Simulation summary

1. MnCoB2 in Pmc21, neutral Mn vacancy, 32-atom cell, from the pure elements: DFT (r2SCAN) defect formation enthalpy ΔHf 2.18 eV
2. MnFe2PdNi2 in #99, (110) surface, film thickness 7.4 Å: vdW-DF electronic DOS in a window of about ±0.2 eV centered on the Fermi energy 0.805 states/eV per atom, spin polarization near EF -62.04 %, highest spin magnetic moment among all atomic sites 4.071 Bohr magnetons
3. PdGeS in #29: DFT (PBEsol) formation energy -0.53 eV atom⁻¹
4. BaRh2F12 in P-1: DFT (LDA) highest spin magnetic moment among all atomic sites 1.079 Bohr magnetons
5. K4OBr2 in I4/mmm, (100) surface, 10.2 Å film: PBEsol+D3 CBM depth below vacuum 1.04 eV
6. Sc6As2P3S in #2, Ti dopant on a Sc site (next to 1 As, 3 P and 2 S), 1 of 18 replaced: HSEsol electronic DOS in a window of about ±0.4 eV centered on the Fermi energy 0.195 states/eV per atom
7. B2 YAl, (110) surface, film thickness 5.0 Å: hybrid DFT (HSE06) (remark: doubtful) vacuum work function 3.14 eV
8. Sc2ZnGa in #225, (110) surface, film thickness 7.0 Å: hybrid DFT (HSE06) theoretical bandgap energy 0.00 eV
9. TaNb2WP4 in Pmm2, neutral P vacancy (next to 2 Nb and 4 W), 32-atom cell: DFT (PBEsol) electronic DOS in a window of about ±0.4 eV centered on the Fermi energy 0.396 states/eV per atom
10. Ni3PdSi4 in #107: SevenNet-0 (machine-learned potential) formation energy -0.44 eV atom⁻¹
11. Fe2Ga2S5 in #194, isolated sheet, 2L: hybrid DFT (HSE06) (remark: not the ground state) net magnetic moment μ 0.89 μB/atom
12. Cd5S2Te3 in #44, (100) surface, film thickness 8.8 Å: DFT (LDA) theoretical bandgap energy 1.44 eV
13. Mg6SSe5 in #12, (010) surface, film thickness 11.5 Å: DFT (PBEsol) IP 5.02 eV
14. TeP2O6F2 in P-3, sheet, 2 layers: HSE06+D3 CBM depth below vacuum 2.93 eV
15. MgCd2Hg2Te5 in #8, Au dopant on a Hg site (site 1 of 2), 1 of 6 replaced: DFT (r2SCAN) theoretical maximum gap around the Fermi energy 0.660 eV, theoretical electronic gap between occupied and empty levels 0.000 eV
16. CrRh5 in #65, (010) surface, film thickness 16.8 Å: r2SCAN+rVV10 net magnetic moment μ 0.18 μB/atom
17. Li2ThBr6 in #162, isolated sheet, 1 monolayer: HSE06+D3(BJ) IP 8.33 eV
18. YFe4Ge2, (100) film, about 7 Å thick, with Sn for the outermost Ge: BEEF-vdW electronic DOS in a window of about ±0.2 eV centered on the Fermi energy 0.967 states/eV per atom, spin polarization near EF -15.67 %, highest spin magnetic moment among all atomic sites 2.045 Bohr magnetons
19. TaVWSi6 in Fmm2, (010) surface, 15.8 Å film: hybrid DFT (HSE06) vacuum work function 4.26 eV
20. SrIn5 in #191, (10-10) surface, film thickness 13.4 Å: HSEsol vacuum work function 4.07 eV
21. MgHfBi in #139, Ti dopant on a Hf site, 1 of 10 replaced: DFT (r2SCAN) energy of substitution 0.03 eV
22. Mg3Ag3Sn in #176, neutral Mg vacancy defect, 28-atom supercell, elemental reference states: DFT (PBEsol) defect formation enthalpy ΔHf 0.87 eV
23. Sc10Sn3Sb3 in #157, Al dopant on a Sb site, 1 of 9 replaced: mBEEF electronic DOS in a window of about ±0.4 eV centered on the Fermi energy 0.741 states/eV per atom
24. Ti4NiAl7 in #71: vdW-DF3-opt2 electronic DOS in a window of about ±0.4 eV centered on the Fermi energy 0.567 states/eV per atom
25. CaSc2MoO6 in #146, neutral Ca on the Sc site (site 1 of 2), 40-atom simulation cell: r2SCAN+rVV10 theoretical maximum gap around the Fermi energy 2.499 eV, theoretical electronic gap between occupied and empty levels 0.240 eV
26. ScHf5N5 in #2, As dopant on a N site (site 1 of 3), 1 of 15 replaced: hybrid DFT (HSE06) electronic DOS in a window of about ±0.4 eV centered on the Fermi energy 0.261 states/eV per atom
27. ScZrRuCo in #216: DFT (r2SCAN) unit-cell edge length a 6.371 Å
28. BaLaPd2Sb2 in P-3m1: DFT (PBEsol) bulk modulus B 70 GPa
29. Rb2Cu2TiTe4 in #21, Se dopant on a Te site, 1 of 16 replaced: DFT (PBEsol) energy of substitution -0.55 eV
30. Ti6BP2 in P-62m, (10-10) surface, 16.9 Å film: DFT (r2SCAN) mean NN distance 2.446 Å, slab thickness between the outermost nuclei 15.55 Å, minimum distance between any two atoms 2.301 Å
31. LaFe2Si, (11-20) thin film, slab thickness of about 8 Å, surface indexed in the ordered cell: HSE12s theoretical bandgap energy 0.00 eV
32. Mg3CdZn2Se6 in Cm, neutral Mg vacancy (site 3 of 3), 36-atom cell: DFT (r2SCAN) total spin moment per cell 2 Bohr magnetons, highest spin magnetic moment among all atomic sites 0.300 Bohr magnetons